a-InGaZnO$_{4}$, Zn atom (bonded to 4 O; 3.75 Å from the defect) at an O vacancy holding one H (charge +1; as H on metal; the missing O was bonded to 2 Ga and 1 Zn; nearest metals Ga at 1.8 Å, Zn at 2.0 Å, Ga at 2.8 Å, In at 2.9 Å and In at 3.4 Å) by LAK on r²SCAN geometries (remark: such values missed their lab check; a learned potential made the glass; includes a lasting rearrangement of the glass) → quadrupole coupling C_Q of ⁶⁷Zn 17.6 MHz
hexagonal hafnium diboride [P6/mmm], Cu-on-B substitution by RPBE on r²SCAN geometries (remark: not checked against measurements; may not be converged with the cell's size) → solution energy (against bulk Cu and bulk B) 2.46 eV
α-cristobalite SiO2(101) with 4.9 single silanols per nm², C atom (in a molecule with no bond to the surface; bonded to H, C and N; one of 2 alike) of intact adsorbed imidazole, coverage 0.61 per nm² by r²SCAN ΔSCF on r²SCAN+rVV10 geometries (remark: its lab check passed, but had no case like this) → core-level C 1s binding energy (from the vacuum level of the adsorbate-free surface, calibrated to one measured line) 290.79 eV
an adlayer of NO on Si-terminated IrSi(011) (axes b < a < c), 1.57 nm² cell by rev-vdW-DF2 (remark: not checked against measurements) → mean adsorption energy per adsorbate (negative if bound) (0.6 per nm²) -1.57 eV, mean adsorption energy per adsorbate (negative if bound) (2.5 per nm²) -1.66 eV, mean adsorption energy per adsorbate (negative if bound) (3.8 per nm²) -1.69 eV